Computed values

(2×1) phase of H on Si(100) with all dimers doubly occupied (one H per dimer atom), ordered monolayer of the alkene C12H7F17 (Si-H* + R-CH=CH2 → Si-CH2CH2R*, R = 1H,1H,2H,2H-perfluorodecyl), 2.26 molecules/nm², 2 per cell by optB88-vdW on rev-vdW-DF2 geometries (remark: this kind of calculation missed its lab check; such changes were mostly too negative) => surface-dipole contribution to the work function change on coating (vacuum-level step, no band bending) -0.07 eV
amorphous MoO3 with 4.1 OH/nm² (model of the native oxide on Mo), reaction Ru(dmpd)2 → C14H21Ru* + H* (by C-H scission; Ru(dmpd)2 = bis(2,4-dimethylpentadienyl)ruthenium), supercell area of 1.46 nm² by optB88-vdW//r²SCAN+rVV10 (remark: r2SCAN+rVV10 missed its lab check on barriers; from a constrained structure, not a true saddle; its electronic state is in doubt; one patch of a glass that a learned potential made) => ETS relative to the separated reactants -0.03 eV
isolated neutral P–W diatomic system, lowest state found, E(AB) − E(A) − E(B) by scalar-relativistic LDA (remark: not checked against measurements) => interaction energy at a separation of 0.25 Å 10287.6 eV, interaction energy at a separation of 0.3 Å 6543.3 eV, interaction energy at a separation of 0.35 Å 4375.8 eV, interaction energy at a separation of 0.4 Å 3037.0 eV, interaction energy at a separation of 0.45 Å 2152.4 eV, interaction energy at a separation of 0.5 Å 1545.5 eV
bare Ru(0001), reaction [C6H15O3Si]* + MoO2Cl2 → Cl* + [C6H15O3Si]MoO2Cl* at a full inhibitor layer of trimethoxy(propyl)silane (bound by Si(nPr)(OMe)3 → SiC6H15O3* + ½ H2; 1.9 per nm²), 1.57 nm² cell, gas at 10 Pa by transition-state theory on rev-vdW-DF2//r²SCAN+rVV10 (remark: not checked against measurements; from a constrained structure, not a true saddle; other bonds change too; the adsorbed precursor is ionized, so this holds only at about one per cell; the product can fall back, so it assumes a further step that takes 1 s; the top may be a constrained point on the way into the layer; with estimated vibrations) => log₁₀ of the net reaction rate per surface site (s⁻¹) at 250 °C, side reactions ignored -6.5, log₁₀ of the net reaction rate per surface site (s⁻¹) at 400 °C, side reactions ignored -8.1, log₁₀ of the net reaction rate per surface site (s⁻¹) at 550 °C, side reactions ignored -9.0
RuAl (ruthenium aluminide) (Pm-3m), pure shear stress on the (123) plane in the [11-1] direction by DFT (r2SCAN) (remark: run without spin, though a magnetic state lies lower at the highest stress; past the first instability in r2SCAN) => shortest Ru–Al bond length at peak stress among bonds present in the unstrained crystal 2.52 Å, maximum Ru–Al bond length at peak stress (bonds as defined in the unstrained crystal) 2.94 Å, min. Ru-Ru distance at max. stress (neighbors defined at zero strain) 2.77 Å, longest Ru–Ru bond length at peak stress (bonds as defined in the unstrained crystal) 3.30 Å, min. Al-Al distance at max. stress (neighbors defined at zero strain) 2.77 Å, longest Al–Al bond length at peak stress (bonds as defined in the unstrained crystal) 3.30 Å
theta-alumina, N_O–V_Al pair, lowest-energy configuration for each charge state by hybrid DFT (HSE06) (remark: the supercell may bias an open shell's anisotropy; not checked against measurements) => lowest of the three principal elastic dipole components, charge +1, Fermi level pinned to the VBM (positive = lattice dilation) -3.3 eV, elastic dipole P_mid (intermediate eigenvalue, positive for outward expansion of the crystal), charge +1, EF = VBM -1.0 eV, P1 in the +1 charge state for EF = Ev (elastic dipole principal values ordered P1 ≥ P2 ≥ P3, positive for dilatation of the crystal) 13.3 eV
methylated amorphous SiO2 (a model of SiOCH), with 2.8 Si-CH3 and 1.4 OH per nm², carrying the product of O-H* + Ru(cymene)(chd) → O-Ru(cymene)(chd·H)*, reaction Ru(cymene)(chd·H)* + H2 → RuH(cymene)* + chd·H2, supercell area of 1.45 nm² by HSE06-D3(BJ)//r²SCAN+rVV10 (remark: not checked against measurements; one patch of a glass that a learned potential made; the slab may have a lower form) => final-state energy with products adsorbed, relative to reactants at infinite separation -0.18 eV, overall reaction energy, separated reactants to separated products 0.29 eV, desorption energy of the gaseous by-product 0.47 eV
TiN(111), with a full layer of O in the places of the next N, after adsorbing 19.4 F per nm², cell area 0.93 nm² by RPBE//r²SCAN+rVV10 (remark: a rebuilt layer, which a real surface needn't reach) => φ 6.99 eV, work-function difference, modified minus unmodified surface 1.62 eV
gaseous Fe(CO)3(NCMe), name: (acetonitrile)tricarbonyliron by binary-encounter-Bethe (BEB) theory on Hartree-Fock orbitals with an ωB97M-V threshold (remark: not checked against measurements; Hartree-Fock's electronic state may differ from DFT's) => peak electron-impact total ionization cross section (TICS) 16.7 Å², E(σ_max) for electron-impact ionization 96 eV
isolated slab with 5 metal-atom layers built from bulk P21/c HfO2 in the (-111) orientation, uncovered surfaces, 2×1 periodic cell by r²SCAN+rVV10 (remark: the same calculation in HSE06 missed its lab check; the k-mesh can miss a band edge) => IP (bulk VBM, average of both sides) 7.29 eV
HfSiO4 (I41/amd), vacancy of Hf, charge -2, atom: O with 1 O at 1.49 Å, 1 Si at 1.71 Å and 1 Hf at 2.35 Å, 2.3 Å from the defect by HSE06 ΔSCF on r²SCAN geometries (remark: such values missed their lab check) => O 1s BE shift vs. pristine crystal 2.01 eV
Sc-substituted GaN in the rocksalt structure (Sc cation-site fraction 8.33%), fully relaxed, single Ga44Sc4N48 SQS by HSE06 on r²SCAN+rVV10 geometries (remark: this method missed its lab check) => calculated E_gap (counting any defect levels) 2.04 eV